At the the study of doping limits (r²SCAN, against HSE06's band edges) level, orthorhombic BeSiN$_2$ shows an n-type pinning energy below the CBM of 1.74 eV and a p-type doping limit relative to the valence band maximum of 1.60 eV.